First-principles data

Compound, Space group, Theory, Result
Ti2V5Mo4, C2/m, r2SCAN, zz component of the Ti electric-field-gradient tensor in its principal axis system -1.03 ×10²¹ V/m²; (Vxx − Vyy)/Vzz at the Ti site 0.44; absolute value of eQV_zz/h at the titanium nucleus 6.17 MHz; max. NQR freq. (Ti) 1.29 MHz
Ag2(SH)Cl, P4mm, r²SCAN+rVV10, zz component of the S electric-field-gradient tensor in its principal axis system 12.7 ×10²¹ V/m²; (Vxx − Vyy)/Vzz at the S site 0.00; absolute value of eQV_zz/h at the sulfur nucleus 21.3 MHz; max. NQR freq. (S) 10.7 MHz; zz component of the Cl electric-field-gradient tensor in its principal axis system -3.67 ×10²¹ V/m²; (Vxx − Vyy)/Vzz at the Cl site 0.00